DFT results

| crystal | symmetry | case | theory | result |
|---|---|---|---|---|
| Cd3HgZnTe5 | Cm, #8 | - | PBEsol | cell volume per atom 32.9 A^3/atom |
| Mg2CdZn3O6 | P3m1, #156 | nitrogen substituting for oxygen (NO) (site 5 of 6), 1/18 substitution | SevenNet-0 (machine-learned potential) | ΔE_sub 4.33 eV |